Simulation summary

| Crystal | System | Method | Remark | Result |
|---|---|---|---|---|
| SiBr3I(ads) → SiBr2I(ads) + Br(ads) on hexagonal MoSi2(10-11) (Si termination) | - | RPBE//rev-vdW-DF2 | the surface itself rearranges; the reactant is unbound in this method, so this means little | activation barrier relative to the adsorbed reactant 0.81 eV |
| the reaction WOI* → WI* + O* on W(110) | - | RPBE//rev-vdW-DF2 | - | activation barrier relative to the adsorbed reactant 1.06 eV |
| CCHCCHO* dissociation to CCHCCO* + H* at the (10-11) surface of ruthenium | - | RPBE//rev-vdW-DF2 | - | activation barrier relative to the adsorbed reactant 0.53 eV |
| AlF* + * → Al* + F* on Mo(111), with * a surface site | - | optB88-vdW//rev-vdW-DF2 | the same calculation in rev-vdW-DF2 missed its lab check | activation barrier relative to the adsorbed reactant 0.39 eV; apparent activation barrier, referenced to the gas-phase reactant -2.59 eV |
| elementary step SiClF2* + * → SiF2* + Cl* on C54-TiSi2(111) with Si termination | - | r2SCAN+rVV10//rev-vdW-DF2 | the same calculation in rev-vdW-DF2 missed its lab check; the saddle has no imaginary mode on a rigid slab | activation barrier relative to the adsorbed reactant 0.32 eV |
| surface reaction BH3_ads → BH2_ads + H_ads on Rh(111) with 7.0 × 10¹⁴ cm⁻² of preadsorbed Cl | 1.01 nm² cell | optB88-vdW//rev-vdW-DF2 | the same calculation in rev-vdW-DF2 missed its lab check on clean surfaces' barriers | activation barrier relative to the adsorbed reactant 0.01 eV; reverse activation barrier from the separately adsorbed products 0.29 eV; E_TS(covered) − E_TS(clean), both relative to the gas phase 1.11 eV |
| reaction Al(dmap)* → Al* + dmap* on Cu(111) | dmap: 1-dimethylamino-2-propoxide | RPBE//rev-vdW-DF2 | the saddle has no imaginary mode on a rigid slab; DFT didn't follow the whole path | activation barrier relative to the adsorbed reactant 2.95 eV |
| surface reaction SiF3CH3_ads → CH3_ads + SiF3_ads over Ir(111) | - | optB88-vdW//rev-vdW-DF2 | the same calculation in rev-vdW-DF2 missed its lab check; a much lower path may exist; DFT didn't follow the whole path | activation barrier relative to the adsorbed reactant 1.23 eV; apparent activation barrier, referenced to the gas-phase reactant 0.84 eV |
| reaction Ni(tmeda)Cl2* → Ni(CH3N(CH2)CH2CH2N(CH3)CH3)Cl2* + H* on Al/Ni-terminated NiAl(110) | tmeda: tetramethylethylenediamine | rev-vdW-DF2 | this method missed its lab check; the barrier may be too low, as DFT didn't follow the whole path | activation barrier relative to the adsorbed reactant 1.34 eV; apparent activation barrier, referenced to the gas-phase reactant -0.27 eV |
| the reaction Cu(acac)2* → Cu(CH3C(O)CHC(CH2)O)(acac)* + H* on Al-terminated θ-CuAl2(001) precovered with 5.5 CH3 per nm² | 1.83 nm² cell, acac: acetylacetonate | optB88-vdW//rev-vdW-DF2 | the same calculation in rev-vdW-DF2 missed its lab check on clean surfaces' barriers; a bond is so stretched that an adsorbate may be little more than its pieces; the layer rearranges into a higher form than its reference, and a lower one may exist; the surface itself rearranges | activation barrier relative to the adsorbed reactant 1.01 eV |
| cleavage of adsorbed cyclo[CH(SiH2)CHCHCHCH] into adsorbed cyclopentadienyl and adsorbed SiH2 on the Si-terminated Mo3Si(110) surface | - | RPBE//rev-vdW-DF2 | - | activation barrier relative to the adsorbed reactant 0.23 eV |
| *CH2N → *HCN + *H on the Ni/Si-terminated NiSi(111) facet | - | RPBE//rev-vdW-DF2 | - | activation barrier relative to the adsorbed reactant 1.39 eV |